harmonic transition-state theory on rev-vdW-DF2 gives iodine transfer from SiI2CH3* to the Sc/Si-terminated ScSi(010) surface (c < a < b axis convention) to give SiICH3* and I* (remark: this method missed its lab check on barriers; further bonds break past the saddle) a log10 of the rate constant of the forward reaction in s⁻¹ at 200 °C of 4.8, a log10 of the rate constant of the forward reaction in s⁻¹ at 300 °C of 6.4 and a log10 of the rate constant of the forward reaction in s⁻¹ at 400 °C of 7.5.

harmonic transition-state theory on r²SCAN+rVV10//rev-vdW-DF2 gives CH3O* → CH3* + O* on D0₂₃-ZrAl3(110), Al-terminated (remark: the same calculation in rev-vdW-DF2 missed its lab check on barriers) a log10 of the rate constant of the forward reaction in s⁻¹ at 200 °C of 0.0, a log10 of the rate constant of the forward reaction in s⁻¹ at 300 °C of 2.4, a log10 of the rate constant of the forward reaction in s⁻¹ at 400 °C of 4.2 and a log10 of the reverse rate coefficient in s⁻¹ per surface site at 300 °C, for unit coverages of the reacting species of -7.1.